DFT results

compound  method  remark  result
film of face-centered cubic Pt(100) on NaCl-type NdSb(100)  r2SCAN+rVV10  -  ideal work of separation 3.11 J m⁻²; closest atomic contact across the interface 2.60 angstrom; junction contact potential 1.82 eV
film of cubic LaPd3(111) on hexagonal BN(0001)  r2SCAN+rVV10  this method failed a lab check: work of separation  ideal work of separation 0.512 J m⁻²
film of trigonal MgCl2(0001) on trigonal MgO2H2(0001)  r2SCAN+rVV10  -  ideal work of separation 0.192 J m⁻²; closest atomic contact across the interface 2.42 angstrom; interfacial dipole energy -0.00207 eV
film of bcc Cs(110) on tetragonal Mo5Si3(101)  r2SCAN+rVV10  -  ideal work of separation 1.06 J m⁻²; closest atomic contact across the interface 3.49 angstrom; junction contact potential -2.40 eV
Fm-3m CdF2(111) on P42/mnm MnF2(100)  r2SCAN+rVV10  -  ideal work of separation 0.920 J m⁻²; closest atomic contact across the interface 2.04 angstrom; interfacial dipole energy -0.840 eV
film of cubic KBr(100) on cubic SrSe(100)  r2SCAN+rVV10  -  ideal work of separation 0.600 J m⁻²; closest atomic contact across the interface 3.21 angstrom; interfacial dipole energy -0.469 eV
film of cubic Laves phase YPt2(110) on β-Li3Sb(110), coincidence cell 2  r2SCAN+rVV10  this method failed a lab check: work of separation  ideal work of separation 1.92 J m⁻²
film of cubic BaS(100) on C-type Lu2O3(100)  r2SCAN+rVV10  -  ideal work of separation 1.35 J m⁻²; closest atomic contact across the interface 2.46 angstrom; interfacial dipole energy 0.694 eV
film of cubic SrCl2(111) on rhombohedral InGaZnO4(11-20)  r2SCAN+rVV10  -  ideal work of separation 0.483 J m⁻²; closest atomic contact across the interface 2.38 angstrom; interfacial dipole energy 0.525 eV
Fm-3m TaC(100) on I4/mcm CuAl2(101)  r2SCAN+rVV10  -  ideal work of separation 1.80 J m⁻²; closest atomic contact across the interface 2.04 angstrom; junction contact potential -0.975 eV
P-6m2 GaSe(0001) on P63/m Si3N4(0001)  r2SCAN+rVV10  -  ideal work of separation 0.413 J m⁻²; closest atomic contact across the interface 2.73 angstrom; interfacial dipole energy -1.43 eV
film of tetragonal AlInP2(112) [zincblende (110)] on tetragonal Si3Ge(112) [diamond structure (110)]  r2SCAN+rVV10  -  ideal work of separation 2.56 J m⁻²; closest atomic contact across the interface 2.27 angstrom; interfacial dipole energy -0.329 eV